DFT results

Ga2IrNb3O12 (P21/c), (010) surface by r2SCAN meta-GGA => surface energy 1.1 J/m^2
CdAl2SnSb4 (I-4) by r2SCAN meta-GGA => average volume per atom 32 Å³/atom
Fe7Ge3S13 (Cc) by HSE06 hybrid DFT => theoretical direct gap E_g^dir 2.22 eV
BaSr2SbN (P63/mmc, hexagonal) by r2SCAN meta-GGA => net magnetic moment μ 0.0 μB/atom